| crystal | system | theory | remark | 1σ scatter in the initial-state O 1s XPS binding-energy shift among 27 sites, each averaged over the O within 4 Å of the defect, relative to the same atoms without it [eV] |
|---|---|---|---|---|
| amorphous Ga-Zn oxide (Ga:Zn = 1:1) | O vacancy holding one H (charge -1; with two electrons trapped on metals) | r²SCAN | not checked against measurements; a learned potential made the glass; with the core hole its sign may differ; some sites may ionize in a larger cell; some sites aren't minima in HSE06; some sites include a lasting rearrangement of the glass | 0.10 |